Simulation summary

Q: What does transition-state theory on rev-vdW-DF2//r²SCAN+rVV10 give for the ligand transfer F* + Al(CH3)3 → CH3* + AlF(CH3)2, which hands CH3 to a top Al atom (originally bonded to 2 O and 2 F) on fluorinated α-Al2O3(0001), with 10.2 F per nm² (1.37 nm² cell) (remark: r2SCAN+rVV10 missed its lab check on barriers; a higher saddle may lie on the way; the products lie above the transition state; the saddle may be that of another motion; the starting site has a lower form)?
A: The base-10 logarithm of the forward rate constant in s⁻¹ at 150 °C, with the adsorbed state as the initial state is 11.6, the base-10 logarithm of the forward rate constant in s⁻¹ at 250 °C, with the adsorbed state as the initial state is 11.8 and the base-10 logarithm of the forward rate constant in s⁻¹ at 350 °C, with the adsorbed state as the initial state is 12.0.

Task: estimate the PBEsol + a Boltzmann-Landauer line model result for a polycrystalline aluminum (fcc) interconnect line with a 2 nm insulating liner (trench depth = 2 × width, 295 K, diffuse wall scattering, grains as long as the line is wide) (remark: not checked against measurements; some of the line model's inputs missed their lab checks).
Answer: R/L (w_trench = 10 nm) 1230 Ω/μm, R/L (w_trench = 15 nm) 276 Ω/μm, R/L (w_trench = 20 nm) 109 Ω/μm and R/L (w_trench = 50 nm) 8.44 Ω/μm

Task: estimate the transition-state theory on rev-vdW-DF2//r²SCAN+rVV10 result for RuO4 adsorbed on a full inhibitor layer of butanal (bound by butanal → C4H7O* + ½ H2; 3.8 per nm²) on clean Ru(0001) (A = 1.57 nm², P = 10 Pa) (remark: not checked against measurements; it binds more strongly between the inhibitors; the adsorbed precursor is ionized, so this holds only at about one per cell; with estimated vibrations).
Answer: log10 of the fractional coverage of physisorbed or chemisorbed intact molecules in equilibrium with the gas at 250 °C, not counting reactions -3.4

Task: estimate the PBE0-D3(BJ)//ωB97X-D3(BJ) result for the gas-phase dissociative electron attachment e⁻ + SnH2Me2 → SnHMe2 + H⁻ (remark: not checked against measurements).
Answer: thermochemical onset at 0 K 2.54 eV

Task: estimate the scalar-relativistic Hartree-Fock result for an isolated neutral As–Lu atom pair (lowest-lying state found, measured from the free-atom dissociation limit) (remark: not checked against measurements).
Answer: pair interaction energy at an interatomic distance of 0.8 Å 476.0 eV, pair interaction energy at an interatomic distance of 0.9 Å 293.1 eV, pair interaction energy at an interatomic distance of 1 Å 186.0 eV, pair interaction energy at an interatomic distance of 1.1 Å 119.6 eV, pair interaction energy at an interatomic distance of 1.2 Å 77.84 eV and pair interaction energy at an interatomic distance of 1.3 Å 51.39 eV

Task: estimate the r2SCAN result for an aluminum-on-titanium antisite defect (Al_Ti) in Al2Ti (Cmmm) (a < b setting).
Answer: Ω_rel (supercell size: 216 sites) 0.8 Å^3, nearest defect atom–Al distance 2.76 Å, off-center displacement of the Al defect atom 0.23 Å and Bader charge on the Al point-defect atom 0.03 e

Task: estimate the PBEsol on r²SCAN geometries result for amorphous Ta4N with one added Si atom (starting positions at the largest voids, after relaxation, mean over sites) (remark: the same calculation in r2SCAN missed its lab check; a learned potential made the glass; single hops understate the barrier to diffusion).
Answer: min Em (single hop) 2.12 eV and E_sol at the saddle point of the easiest hop, referenced to bulk Si 0.61 eV

Task: estimate the r²SCAN+rVV10 result for the polar Pca2₁ phase of Hf0.5Zr0.5O2 with 6.25 cat.% Sn (film orientation (111), 0% biaxial strain, Hf15Zr15Sn2O64 simulation cell, one quasi-random structure).
Answer: average volume per cation 33.49 Å^3, mean polar shift of the anions from ideal fluorite positions 0.281 Å and half the trace of the in-plane stress tensor (tensile positive) -0.2 GPa

Task: estimate the transition-state theory on RPBE with r²SCAN+rVV10's prefactor result for a single Mo adatom on Cu(100) with Au in a quarter of its top layer (remark: not checked against measurements; the adatom is metastable, as it's lower once it enters or rearranges the surface; the added element's arrangement is assumed).
Answer: hopping rate per path in the easiest direction at 25 °C 110000 s⁻¹, hopping rate per path in the easiest direction at 100 °C 3.8e+06 s⁻¹, hopping rate per path in the easiest direction at 250 °C 2.1e+08 s⁻¹ and hopping rate per path in the easiest direction at 400 °C 2e+09 s⁻¹

Q: What does PBE0-D3(BJ)/SMD//B3LYP-D4 with 12 explicit outer waters give for the ionization of [SnCl3(OH)(H2O)2] in water to its conjugate base [SnCl3(OH)2(H2O)]⁻ and H⁺ (remark: the same calculation in ωB97M-V/SMD missed its lab check; the method's mean absolute error on like measurements is 2.2 log units)?
A: The negative base-10 logarithm of the acid dissociation constant at 25 °C is 4.6.

Task: estimate the r²SCAN on r²SCAN+rVV10 geometries result for a Si atom (bonded to 3 Cl and Si) of intact adsorbed Si2Cl6 on monoclinic HfO2(-111) hydroxylated to 2.3 bridged and 2.3 terminal OH groups/nm² (areal coverage of 0.76 per square nanometer) (remark: partly dissociated, with a bond stretched by over 18%; at best metastable, as a reacted form is lower).
Answer: Bader atomic charge q(Si) in the electronic ground state 1.98 e, Bader charge on core-ionised Si, counting the hole's positive charge 1.38 e and screening electrons gained by the adsorbate with the core hole (Bader count, which overstates charge transfer) 0.17

Task: estimate the transition-state theory with Eckart tunneling on CCSD(T)//ωB97X-D3(BJ) result for the gas-phase abstraction HfI4 + H → HfI3 + HI (remark: not checked against measurements; a lower saddle may exist; part of the path wasn't followed, so the barrier may be higher; strong spin-orbit coupling is left out; its basis overbinds saddles with such heavy atoms, so the barrier is probably too low).
Answer: common logarithm of the high-pressure limiting rate coefficient in cm³ molecule⁻¹ s⁻¹ at 100 °C -16.8, common logarithm of the high-pressure limiting rate coefficient in cm³ molecule⁻¹ s⁻¹ at 200 °C -15.1, common logarithm of the high-pressure limiting rate coefficient in cm³ molecule⁻¹ s⁻¹ at 300 °C -14.1 and common logarithm of the high-pressure limiting rate coefficient in cm³ molecule⁻¹ s⁻¹ at 400 °C -13.3

Task: estimate the r2SCAN result for an In atom (bonded to 5 O; 2.27 Å from the defect) at an O vacancy (charge +2; the missing O was bonded to 1 In and 2 Ga; nearest metals Ga at 2.3 Å, In at 2.3 Å, Ga at 2.8 Å, Ga at 3.2 Å and Ga at 3.2 Å) in a-InGaZnO (In:Ga:Zn = 1:3:2) (remark: such values missed their lab check, which had only other elements; a learned potential made the glass).
Answer: ¹¹⁵In NMR quadrupolar coupling parameter C_Q -161 MHz and electric field gradient asymmetry parameter 0.27

Q: What does r²SCAN ΔSCF on r²SCAN+rVV10 geometries give for a surface Si atom (bonded to 3 Co and 2 Si, and to Cl of the adsorbate; level with the adsorbate-free surface's top heavy atom; one of 2 alike) beside reacted SiCl4 (split into Cl2Si (on Co) and 2 × Cl (on Co and Si)) on adsorbate-free (111) surface of CoSi2 with Si/Co/Si as its top three atomic layers (areal coverage of 0.91 per square nanometer) (remark: its lab check passed, but had no case like this; other products may be lower)?
A: The Si 2p3/2 core-electron binding energy (CEBE) from EF on a scale anchored to one measured line is 99.68 eV, the Si 2p3/2 CLS relative to the substrate component is 0.29 eV, the Si 2p3/2 XPS shift due to initial-state effects, measured from the substrate's own peak is 0.36 eV and the final-state contribution to the Si 2p3/2 core-level shift relative to the substrate peak is -0.07 eV.

Task: estimate the transition-state theory on optB88-vdW//r²SCAN+rVV10 result for the reaction C6H9* + H2 → hexyne + H* at a full inhibitor layer of 3-hexyne (bound by hexyne → C6H9* + ½ H2; 3.4 per nm²) on bare W(110) (1.48 nm² cell, gas at 10 Pa) (remark: r2SCAN+rVV10 missed its lab check on layers' densities and losses).
Answer: activation energy from the local Arrhenius slope for gaseous product desorption at 250 °C 3.59 eV and log10 of the rate coefficient for desorption of the gaseous product in s⁻¹ at 250 °C -13.9

Task: estimate the HSE06 on r²SCAN geometries result for an In atom (neighbours O at 2.15, 2.15, 2.18, 2.22, 2.30 and 2.45 Å; H at 2.15 Å; nearest metal Zn at 2.93 Å; 2.15 Å from the defect) at interstitial H (charge 0; as H on metal; nearest metals Zn at 1.8 Å, In at 2.2 Å, In at 3.0 Å, Zn at 3.1 Å and Zn at 3.3 Å) in low-density a-InGaZnO4 (ρ = 5.53 g/cm³) (remark: a learned potential made the glass; the structure isn't a minimum in HSE06; this form is never the stable one in HSE06).
Answer: s-channel spin population in the atom's projector augmented-wave sphere -0.007 electrons, l = 1 projected spin population in the atom's PAW augmentation sphere -0.001 electrons and d-orbital spin population in the atom's PAW sphere 0.007 electrons

Q: What does HSE06 give for V_O near the a-SiO2/a-InGaZnO4 interface (z = 4.3 Å into a-InGaZnO4 (z = 0 at interface 2), bonding neighbors: 4 Zn) (remark: one site in one model)?
A: The spin-only total magnetic moment of the supercell, charge state +1 is 1 μ_B, the minimum zinc–zinc separation across the vacancy in the +1 charge state is 2.93 Å and the largest Hirshfeld atomic magnetic moment, on Zn, in charge state +1 is 0.20 μ_B.

Task: estimate the r²SCAN + T-matrix and Boltzmann transport result for Cl on C's site in C (Fd-3m) (charge -1, 2 unpaired electrons, no free-carrier scattering, 1e20 defects/cm³) (remark: this method missed its lab check on dopants that give free carriers; leaves out scattering by the defect's spin or reorientation).
Answer: mean phonon scattering rate at 4 THz due solely to defect-induced IFC changes 0.47 ns⁻¹, mean phonon scattering rate at 6 THz due solely to defect-induced IFC changes 2.7 ns⁻¹, mean phonon scattering rate at 8 THz due solely to defect-induced IFC changes 11 ns⁻¹, mean phonon scattering rate at 12 THz due solely to defect-induced IFC changes 160 ns⁻¹, mean phonon scattering rate at 16 THz due solely to defect-induced IFC changes 190 ns⁻¹ and mean phonon scattering rate at 24 THz due solely to defect-induced IFC changes 150 ns⁻¹

Task: estimate the r2SCAN result for an O atom (bonded to 2 In and 2 Zn; 2.39 Å from the defect) at interstitial H (charge -1; as a hydroxyl; nearest metals Ga at 2.4 Å, Zn at 2.5 Å, Zn at 2.5 Å, In at 2.5 Å and Zn at 2.6 Å) in a-InGaZnO (In:Ga:Zn = 2:1:3) (remark: such values missed their lab check; a learned potential made the glass; it may ionize in a larger cell; metals trap two of the electrons, and in HSE06 such forms are almost never as stable as charge +1; includes a lasting rearrangement of the glass).
Answer: ¹⁷O NMR quadrupolar coupling parameter C_Q 3.24 MHz and electric field gradient asymmetry parameter 0.74

Task: estimate the r2SCAN result for a TiN(001)/a-SiO2/TiN(001) stack with 1.7 × 10¹⁴ cm⁻² of additional O (at interface 1) (remark: one small model of the interface; the same calculation in HSE06 failed its lab check).
Answer: electron Schottky barrier height at the metal/oxide interface 2.47 eV

Q: What does HSE06 give for an interstitial hydrogen atom (H_i) in hafnium zirconate (HfZrO4) (Pc) (total magnetization (μB): 1 for q = 0, 0 for q = -1) (remark: one charge is never the lowest (negative U); a lower electronic state was found; the host also self-traps holes; such barriers missed their lab check, and real ones can be far lower)?
A: The Marcus-theory energy barrier to hole capture, initial charge -1 is 0.00 eV.

Task: estimate the PBEsol on rescaled r²SCAN geometries (VASP) result for Ag-site Be at the (111) ISF in metallic silver (Ag) (Fm-3m) (remark: not checked against measurements).
Answer: segregation energy at the site closest to the fault plane (negative = bound) -0.016 eV

Q: What does RPBE + transition-state theory with r²SCAN vibrations give for interstitial Ta in TaSi2 (P6222) (remark: the same calculation in r2SCAN missed its lab check on diffusion in compounds; a lower path may exist)?
A: The base-10 logarithm of the point-defect diffusivity (cm²/s) at 300 °C for migration within the basal plane is -7.9.

Task: estimate the HSE06 on r²SCAN geometries result for an O atom (bonded to 1 Ga and 2 Zn; to 1 Ga and 3 Zn without the defect; 2.96 Å from the defect) at an O vacancy holding one H (charge +1; as H on metal; the missing O was bonded to 4 Zn; nearest metals Zn at 1.8 Å, Zn at 2.0 Å, Zn at 2.5 Å, Zn at 3.0 Å and Ga at 3.0 Å) in amorphous gallium zinc oxide with an atomic Ga:Zn ratio of 1:2 (remark: such values missed their lab check; a learned potential made the glass).
Answer: ¹⁷O NMR quadrupolar coupling parameter C_Q 4.19 MHz